First-principles data

| formula | case | theory | remark | log10 of the binding constant at 25 °C |
|---|---|---|---|---|
| ligand exchange [Sc(C2H5NO2)(OH)(H2O)4]²⁺ + C2H4NO2⁻ ⇄ [Sc(C2H4NO2)2(H2O)3]⁺ + 2 H2O in aqueous medium | ligand, in any protonation state: glycinate | PBE0-D3(BJ)/SMD//B3LYP-D4 with no outer waters | the same calculation in ωB97M-V/SMD missed its lab check; the method's mean absolute error on like measurements is 10.0 log units | 12.9 |